DFT-LDA gives SnSi4C5 (space group P3m1) a unit-cell edge length a of 3.160 Å and a lattice parameter c of 13.00 Å.
r2SCAN meta-GGA gives SnSiGe2 (space group Pmn2_1) a unit-cell edge length a of 4.114 Å, a b lattice parameter of 8.254 Å and a lattice parameter c of 5.825 Å.
DFT (PBEsol) predicts that a thin film exposing the (001) face of CuAuSn (about 13 Å thick ({001} on the underlying tetragonal axes)) has a unit-cell edge length a of 4.079 Å, a mean nearest-neighbor separation of 2.703 Å and a thickness d from the bottommost to the topmost atom of 10.46 Å.
DFT (PBEsol) gives Hg2ZnSTe2 (space group Imm2) a unit-cell edge length a of 4.316 Å, a b lattice parameter of 4.385 Å, a lattice parameter c of 18.40 Å, a mass density of 7.190 g/cc, a mean nearest-neighbor separation of 2.608 Å and a minimum nearest-neighbour distance of 2.427 Å.
DFT-LDA predicts that Pb substituting for Ga (site 1 of 2) in In2GaN3 (space group P3m1) (1 in 6) has a unit-cell edge length a of 3.424 Å, a lattice parameter c of 16.70 Å, a mean dopant–neighbour distance over the 4 closest atoms of 2.277 Å and a relative change in volume per atom of 2.705 %.
DFT (PBEsol) predicts that Mg2TeSe (space group R-3m) has a unit-cell edge length a of 4.017 Å, a lattice parameter c of 19.70 Å, a mass density of 4.618 g/cc, a mean nearest-neighbor separation of 2.811 Å and an average distance d_avg from Te to the 6 nearest atoms of 2.907 Å.
r2SCAN meta-GGA predicts that Au substituting for Ni in NiFeSb (space group R3m) (1 in 8) has a unit-cell edge length a of 4.113 Å, a lattice parameter c of 10.44 Å, a mean dopant–neighbour distance over the 8 closest atoms of 2.688 Å and a relative change in volume per atom of 3.174 %.
DFT (PBE) predicts that Zn4SSeTe2 (space group Cm) has a unit-cell edge length a of 13.78 Å, a b lattice parameter of 4.168 Å, a lattice parameter c of 7.202 Å, a mass density of 5.121 g/cc, a mean nearest-neighbor separation of 2.479 Å and a cell angle beta (conventional cell) of 100.2 degrees.
r2SCAN meta-GGA gives Ca5ZnO6 (space group P2/m) a unit-cell edge length a of 5.802 Å, a b lattice parameter of 3.340 Å, a lattice parameter c of 8.158 Å, a mass density of 3.800 g/cc, a mean nearest-neighbor separation of 2.331 Å and an average distance d_avg from Zn to the 6 nearest atoms of 2.295 Å.
DFT (PBEsol) gives Ga2PAs (space group Cm) (under -0.75% of biaxial strain in the (11-20) plane ({110} on the underlying cubic axes)) a unit-cell edge length a of 6.743 Å, a b lattice parameter of 3.939 Å and a lattice parameter c of 6.745 Å.
PBE+D3(BJ) gives Zr2TiSnN4Cl4 (space group Fmm2) a unit-cell edge length a of 6.982 Å, a b lattice parameter of 8.099 Å, a lattice parameter c of 16.11 Å, a mass density of 3.987 g/cc, a mean nearest-neighbor separation of 2.201 Å and an average layer spacing d_avg of 8.055 Å.
PBE+D3(BJ) gives selenium (space group P3_121) a unit-cell edge length a of 4.057 Å and a lattice parameter c of 5.132 Å. In experiments on it, a = 4.36, c = 4.95 Å (gray, 298 K).
r2SCAN meta-GGA gives P_C in alpha-tantalum hemicarbide (1 in 9) a unit-cell edge length a of 3.147 Å, a lattice parameter c of 4.970 Å, a mean dopant–neighbour distance over the 6 closest atoms of 2.332 Å and a relative change in volume per atom of 2.700 %.
DFT (PBE) predicts that Cr_Fe (next to 4 Fe and 8 Ni) in MnFe3Ni4 (space group I4/mmm) (8.33% Cr) (remark: doubtful) has a unit-cell edge length a of 5.041 Å, a lattice parameter c of 7.173 Å, a mean dopant–neighbour distance over the 12 closest atoms of 2.518 Å and a relative change in volume per atom of -0.792 %.
r2SCAN meta-GGA predicts that P_C in zirconium carbosulfide MAX phase (space group P6_3/mmc) (1 in 8) has a unit-cell edge length a of 3.468 Å, a lattice parameter c of 12.22 Å, a mean dopant–neighbour distance over the 6 closest atoms of 2.493 Å and a relative change in volume per atom of 2.493 %.
DFT (PBEsol) gives LiYAgP2 (space group P2/m) a unit-cell edge length a of 3.849 Å, a b lattice parameter of 3.911 Å and a lattice parameter c of 5.532 Å.
DFT (PBEsol) predicts that C_N (site 2 of 3) in HfNb5N6 (space group P-6m2) (16.7% C) has a unit-cell edge length a of 3.000 Å, a lattice parameter c of 16.42 Å, a mean dopant–neighbour distance over the 6 closest atoms of 2.187 Å and a relative change in volume per atom of 1.060 %.
DFT (PBEsol) gives luzonite-type In3GaAs4 (space group P-43m) a unit-cell edge length a of 5.982 Å, a mass density of 5.536 g/cc, a mean nearest-neighbor separation of 2.543 Å and an average distance d_avg from In to the 4 nearest atoms of 2.624 Å.
DFT (PBEsol) gives Nb substituting for W in Na2SnWO6 (space group R-3) (1 in 4) a unit-cell edge length a of 5.510 Å, a lattice parameter c of 13.61 Å, a mean dopant–neighbour distance over the 6 closest atoms of 1.964 Å and a relative change in volume per atom of 1.305 %.
r2SCAN meta-GGA gives S_As in SrCu2As2 (space group P-3m1) (8.33% S) a unit-cell edge length a of 4.071 Å, a lattice parameter c of 7.140 Å, a mean dopant–neighbour distance over the 4 closest atoms of 2.459 Å and a relative change in volume per atom of -0.637 %.
r2SCAN meta-GGA predicts that Al_Zn (next to 4 Se) in Mg2Zn2SSe3 (space group P3m1) (12.5% Al) has a unit-cell edge length a of 4.086 Å, a lattice parameter c of 13.17 Å, a mean dopant–neighbour distance over the 4 closest atoms of 2.444 Å and a relative change in volume per atom of 0.980 %.
r2SCAN meta-GGA predicts that Si_B in alpha-lithium nitridoborate (1 in 4) has a unit-cell edge length a of 4.711 Å, a lattice parameter c of 5.261 Å, a mean dopant–neighbour distance over the 2 closest atoms of 1.629 Å and a relative change in volume per atom of 5.892 %.
DFT (PBEsol) predicts that S substituting for F (next to 1 Ba, 2 F and 2 Sr) in BaSrF2I2 (space group P21/m) (1 in 8) has a unit-cell edge length a of 8.066 Å, a b lattice parameter of 4.594 Å, a lattice parameter c of 11.06 Å, a mean dopant–neighbour distance over the 5 closest atoms of 3.059 Å and a relative change in volume per atom of -0.829 %.
DFT (PBEsol) predicts that Ni2CuSn (space group Ama2) has a unit-cell edge length a of 4.236 Å, a b lattice parameter of 9.214 Å, a lattice parameter c of 5.253 Å, a mass density of 9.706 g/cc, a mean nearest-neighbor separation of 2.532 Å and a minimum nearest-neighbour distance of 2.503 Å.